DFT results

PET-OMAD-S+D3(BJ) (machine-learned potential) gives triclinic ordered LiIn₀.₅Ga₀.₅SeTe (P1) a bulk modulus B0 of 34 GPa.
MACE-MPA-0 (machine-learned potential) predicts that tetragonal Ti₄Mn₃Fe (I4/mmm) (I4/mmm ordering, 50% unlike pairs) has a bulk modulus B0 of 179 GPa.
MACE-MPA-0 (machine-learned potential) gives La2CdZnP2O2 (P-4m2) (on the lattice of La2CdZnAs2O2) a bulk modulus B0 of 60 GPa.
hybrid DFT (HSE06) gives hexagonal Mo₃Ir₂Ni (P6̄m2) a bulk modulus B0 of 309 GPa.
PET-OMAD-S (machine-learned potential) predicts that rhombohedral Mg₃Al₂Se₆ (R3) has a bulk modulus B0 of 32 GPa.
MACE-MPA-0 (machine-learned potential) predicts that YSb2O4Cl (P4/mmm) has a bulk modulus B0 of 82 GPa.
PET-OMAD-S (machine-learned potential) gives orthorhombic Ba₃Sr₃Zn₂CdIn₃ (Imm2) a bulk modulus B0 of 26 GPa.
PET-OMat-S (machine-learned potential) predicts that hexagonal Ta₂WN₃ (P6̄) has a bulk modulus B0 of 322 GPa.
rVV10 gives C16H22S8 (P-1) a bulk modulus B0 of 12 GPa.
PET-OMat-S (machine-learned potential) gives D1a WNi₄ a bulk modulus B0 of 222 GPa.
DFT (r2SCAN) gives tetragonal HgAsSb (P4/nmm) a bulk modulus B0 of 38 GPa.
DFT-PBEsol gives hexagonal chromium diphosphide (P6̄m2) a bulk modulus B0 of 149 GPa.